DFT results

At the DFT-HSE06 level, Sb on La's site in hexagonal La2O3 [P-3m1] (net spin 1 μB at charge -1 and 0 μB at charge -2, in a metastable form at charge -1) (remark: one charge is never the lowest (negative U)) shows a mass-weighted displacement ΔQ between the charge states (-1/-2) of 3.78 amu^½ Å and a largest displacement of an atom between the charge states (-1/-2) of 0.21 Å.
According to DFT-HSE06, the oxygen vacancy near the interface between Al2O3 and In-terminated InP(001) (3.5 Å into the amorphous Al2O3 from interface 1, the upper cation-terminated (001) face of InP against Al2O3, at a site bonded to 3 Al) (remark: one site in one model; one charge is only metastable; includes a wider rearrangement of the stack; a lower structure may be missing; this method missed its lab check; includes rebonding) has a mass-weighted displacement ΔQ between the charge states (+2/+1) of 16.9 amu^½ Å.
According to DFT-r2SCAN, Se on Zn's site in zinc-blende ZnSe [F-43m] (net spin 0 μB at charge +2 and 1 μB at charge +1) (remark: one charge would lose its carrier to a band) has a mass-weighted displacement ΔQ between the charge states (+2/+1) of 5.47 amu^½ Å and a largest displacement of an atom between the charge states (+2/+1) of 0.54 Å.
At the DD-r²SCAN level, copper replacing titanium in anatase TiO2 [I4_1/amd] (overall spin moment 2 μB when the defect charge is -1, 1 μB when it is -2) shows a mass-weighted displacement ΔQ between the charge states (-1/-2) of 2.35 amu^½ Å and a largest displacement of an atom between the charge states (-1/-2) of 0.28 Å.
At the HISS level, gold replacing zinc in zincite (ZnO) (overall spin moment 0 μB when the defect charge is +1, 1 μB when it is 0) shows a mass-weighted displacement ΔQ between the charge states (+1/0) of 6.96 amu^½ Å and a largest displacement of an atom between the charge states (+1/0) of 0.91 Å.
At the DFT-r2SCAN level, mercury replacing indium in bixbyite In2O3 (In site, CN = 6 (O), d_avg = 2.19 Å, M = 1 μB (q = 0), 0 μB (q = -1)) shows a mass-weighted displacement ΔQ between the charge states (0/-1) of 1.88 amu^½ Å and a largest displacement of an atom between the charge states (0/-1) of 0.17 Å.
According to DFT-HSE06, the silicon–vacancy complex (Si_C–v_C) in diamond (C) (overall spin moment 2 μB when the defect charge is 0, 1 μB when it is -1) has a mass-weighted displacement ΔQ between the charge states (0/-1) of 0.52 amu^½ Å and a largest displacement of an atom between the charge states (0/-1) of 0.08 Å.
According to DFT-r2SCAN, the tungsten–hydrogen complex (W_Hf–H_i) in HfZrO4 [Pc] (spin-polarized, total moment 1 μB at charge state -2 and 0 μB at charge state -3, not the lowest-energy structure but a metastable one at charge state -2) has a mass-weighted displacement ΔQ between the charge states (-2/-3) of 2.85 amu^½ Å and a largest displacement of an atom between the charge states (-2/-3) of 0.39 Å.
At the HISS level, iridium replacing gallium in β-Ga2O3 [C2/m] (Ga site, CN = 6 (O), d_avg = 2.00 Å, M = 2 μB (q = +2), 1 μB (q = +1)) shows a mass-weighted displacement ΔQ between the charge states (+2/+1) of 1.44 amu^½ Å and a largest displacement of an atom between the charge states (+2/+1) of 0.10 Å.
According to DFT-r2SCAN, the scandium–copper complex (Sc_Hf–Cu_i) in m-HfO2 (overall spin moment 1 μB when the defect charge is +1, 0 μB when it is 0) has a mass-weighted displacement ΔQ between the charge states (+1/0) of 5.55 amu^½ Å and a largest displacement of an atom between the charge states (+1/0) of 0.59 Å.
According to DFT-r2SCAN, technetium replacing silicon in beta-Si3N4 (overall spin moment 1 μB when the defect charge is 0, 0 μB when it is -1) has a mass-weighted displacement ΔQ between the charge states (0/-1) of 1.39 amu^½ Å and a largest displacement of an atom between the charge states (0/-1) of 0.11 Å.
At the HISS level, B on Ga's site next to Li on Ga's site in wurtzite GaN [P63mc] (net spin 0 μB at charge 0 and 1 μB at charge -1) (remark: the same atoms are lower as another defect) shows a mass-weighted displacement ΔQ between the charge states (0/-1) of 4.90 amu^½ Å and a largest displacement of an atom between the charge states (0/-1) of 0.67 Å.
According to DFT-HSE06, the sulfur–carbon complex (S_C–C_i) in 4H-SiC [P6_3mc] (C_h site, net magnetic moment 0 μB when the charge is 0 and 1 μB when it is -1) (remark: it has rearranged away from the named sites) has a mass-weighted displacement ΔQ between the charge states (0/-1) of 1.08 amu^½ Å and a largest displacement of an atom between the charge states (0/-1) of 0.13 Å.
At the DFT-HSE06 level, interstitial O near the interface of amorphous Al2O3 on amorphous SiO2 (4.7 Å into the amorphous Al2O3 from interface 1, bonded to 2 Al + 1 O at charge +1, bonded to 3 Al at charge -2) (remark: one site in one model; a metastable level; includes a wider rearrangement of the stack; not converged with the cell's size; this method missed its lab check; includes rebonding) shows a mass-weighted displacement ΔQ between the charge states (0/-1) of 10.6 amu^½ Å.
According to DFT-r2SCAN, the zinc–vacancy complex (Zn_Ga–v_Ga) in zinc-blende GaAs [F-43m] (overall spin moment 2 μB when the defect charge is 0, 1 μB when it is -1) (remark: the same atoms are lower as another defect; it has rearranged away from the named sites; the spin is unsure) has a mass-weighted displacement ΔQ between the charge states (0/-1) of 13.23 amu^½ Å and a largest displacement of an atom between the charge states (0/-1) of 1.32 Å.
At the DD-r²SCAN level, the fluorine–lithium complex (F_O–Li_Zn) in InGaZnO4 [P2/m] (ordered-cation model, O site with local environment In×3, Zn×1, mean 2.12 Å, N↑ − N↓ equivalent to 2 μB at q = +2 and 1 μB at q = +1) shows a mass-weighted displacement ΔQ between the charge states (+2/+1) of 2.93 amu^½ Å and a largest displacement of an atom between the charge states (+2/+1) of 0.16 Å.